DFT results

rev-vdW-DF2 run on an adlayer of AlF on Rh(111), 1.01 nm² cell (remark: not checked against measurements) finished: mean adsorption energy per adsorbate (negative if bound) (15.9 per nm²) = -2.85 eV
RPBE//rev-vdW-DF2 run on an adlayer of CH3 on Al/Ir-terminated IrAl(110), 1.02 nm² cell (remark: not checked against measurements) finished: mean adsorption energy per adsorbate (negative if bound) (1.0 per nm²) = -1.58 eV, mean adsorption energy per adsorbate (negative if bound) (3.9 per nm²) = -1.57 eV, mean adsorption energy per adsorbate (negative if bound) (5.9 per nm²) = -1.54 eV, mean adsorption energy per adsorbate (negative if bound) (6.8 per nm²) = -1.51 eV, mean adsorption energy per adsorbate (negative if bound) (7.8 per nm²) = -1.47 eV, mean adsorption energy per adsorbate (negative if bound) (8.8 per nm²) = -1.31 eV
rev-vdW-DF2 run on Mo/Si-terminated tetragonal MoSi2(110) surface with an adsorbed NO layer, lateral cell area: 1.25 nm² (remark: not checked against measurements; at best metastable in rev-vdW-DF2) finished: mean adsorption energy per adsorbate (negative if bound) (0.8 per nm²) = -3.18 eV, mean adsorption energy per adsorbate (negative if bound) (6.4 per nm²) = -2.62 eV
rev-vdW-DF2 run on CH3 on Ir(111), lateral cell area: 1.03 nm² finished: mean adsorption energy per adsorbate (negative if bound) (1.0 per nm²) = -2.22 eV, mean adsorption energy per adsorbate (negative if bound) (3.9 per nm²) = -2.21 eV, mean adsorption energy per adsorbate (negative if bound) (5.8 per nm²) = -2.18 eV, mean adsorption energy per adsorbate (negative if bound) (7.8 per nm²) = -2.13 eV, mean adsorption energy per adsorbate (negative if bound) (8.7 per nm²) = -2.03 eV, mean adsorption energy per adsorbate (negative if bound) (9.7 per nm²) = -1.92 eV
rev-vdW-DF2 run on AlF adlayer on Al-terminated Al3Ti(110), lateral cell area: 1.4 nm² (remark: not checked against measurements; at best metastable in rev-vdW-DF2) finished: mean adsorption energy per adsorbate (negative if bound) (10.7 per nm²) = -1.85 eV, mean adsorption energy per adsorbate (negative if bound) (12.9 per nm²) = -1.69 eV
optB88-vdW//rev-vdW-DF2 run on CH3/HfN(100), Hf/N-terminated surface, lateral cell area: 1.03 nm² (remark: not checked against measurements; the surface itself rearranges; a forced packing, past saturation; the program warned about an electronic state) finished: mean adsorption energy per adsorbate (negative if bound) (12.7 per nm²) = -1.38 eV
r2SCAN+rVV10//rev-vdW-DF2 run on NO on Ru(10-15), lateral cell area: 1.35 nm² finished: mean adsorption energy per adsorbate (negative if bound) (11.8 per nm²) = -2.68 eV, mean adsorption energy per adsorbate (negative if bound) (13.3 per nm²) = -2.52 eV, mean adsorption energy per adsorbate (negative if bound) (14.8 per nm²) = -2.39 eV, mean adsorption energy per adsorbate (negative if bound) (17.7 per nm²) = -1.98 eV
r2SCAN+rVV10//rev-vdW-DF2 run on CH3 adlayer on Si-terminated CoSi2(111), lateral cell area: 1.12 nm² (remark: not checked against measurements; the surface itself rearranges; lies above a mixture of thinner and denser layers in rev-vdW-DF2; the thin slab's top layer has slid) finished: mean adsorption energy per adsorbate (negative if bound) (5.4 per nm²) = -2.46 eV
rev-vdW-DF2 run on adsorbed layer of NH3 on Si-terminated C54-TiSi2(111), lateral cell area: 1.36 nm² (remark: not checked against measurements; the surface itself rearranges; a forced packing, past saturation) finished: mean adsorption energy per adsorbate (negative if bound) (5.9 per nm²) = -0.11 eV
rev-vdW-DF2 run on Zn adlayer on the W(110) surface, lateral cell area: 1.14 nm² (remark: not checked against measurements) finished: mean adsorption energy per adsorbate (negative if bound) (0.9 per nm²) = -1.50 eV, mean adsorption energy per adsorbate (negative if bound) (14.1 per nm²) = -1.88 eV, mean adsorption energy per adsorbate (negative if bound) (17.6 per nm²) = -1.64 eV, mean adsorption energy per adsorbate (negative if bound) (18.4 per nm²) = -1.60 eV
r2SCAN+rVV10//rev-vdW-DF2 run on an adlayer of NO on Mo(110), 1.12 nm² cell finished: mean adsorption energy per adsorbate (negative if bound) (14.3 per nm²) = -2.65 eV, mean adsorption energy per adsorbate (negative if bound) (17.8 per nm²) = -2.13 eV
optB88-vdW//rev-vdW-DF2 run on an adlayer of CO on Al-terminated γ-TiAl(110), 1.37 nm² cell (remark: not checked against measurements) finished: mean adsorption energy per adsorbate (negative if bound) (10.2 per nm²) = -1.14 eV, mean adsorption energy per adsorbate (negative if bound) (13.1 per nm²) = -0.98 eV, mean adsorption energy per adsorbate (negative if bound) (16.1 per nm²) = -0.86 eV, mean adsorption energy per adsorbate (negative if bound) (17.5 per nm²) = -0.80 eV